When ScSb (space group P63/mmc) is calculated with r²SCAN, the lattice constant a is 4.160 Å, the lattice constant c is 13.73 Å, the density is 5.384 g/cm³, the mean distance to the nearest neighbour is 2.942 Å and the shortest distance between two atoms is 2.932 Å.